Calculated properties

- substitutional S_Ni at the coincidence boundary between NiAl (110) and N-terminated wz-AlN (000-1), area per solute 0.93 nm², supercell with 8:11 surface cells, rotation angle 12.4°, in-plane strains in AlN of 3.7% and -2.7%: DFT-r2SCAN (remark: not checked against measurements; an idealized interface, with no sites tried inside the AlN; the conductor would break within itself first) free-surface segregation energy from a substitutional site in bulk NiAl (negative if bound) (solute on the NiAl fracture surface) -4.21 eV
- Ru substituting for Al at the coincidence interface of NiAl(110) with Ta-terminated WC-type TaN(0001), one solute atom per 1.51 nm², matched at 13:20 surface cells, rotated by 16.1°, TaN strained by 1.5% and -0.6%: DFT-r2SCAN (remark: not checked against measurements; an idealized interface, with no sites tried inside the TaN; the host has moments that may be an artifact; the conductor would break within itself first) free-surface segregation energy from a substitutional site in bulk NiAl (negative if bound) (solute on the NiAl fracture surface) -0.13 eV